Computed values

At the RPBE//rev-vdW-DF2 level, the reaction SiCl3I* → SiCl2I* + Cl* on Ni/Si-terminated NiSi(010) (axes b < a < c) (remark: only an estimate, as no saddle converged) shows an energy of the transition state relative to the gas-phase reactant of 0.56 eV.